DFT results

The (110) surface of WOF6 in Cm was studied in r2SCAN+U+rVV10, where its γ_surf equals 0.09 J/m².